DFT results

ScCo₂Si₂ (I4/mmm), (105) surface plane, no spin; r2SCAN meta-GGA; surface energy: 2.08 J m⁻²
Ca₃Al₃SbSi₂O₁₄ (P321), (20-21) surface plane; r2SCAN meta-GGA (remark: may be polar); surface energy: 1.53 J m⁻²
Ta₂MnFe₃ (P6₃/mmc), (11-23) surface plane; r2SCAN meta-GGA; surface energy: 2.91 J m⁻²
Mn3Sn (Fm-3m), (331) surface; r2SCAN meta-GGA; surface energy: 1.15 J m⁻²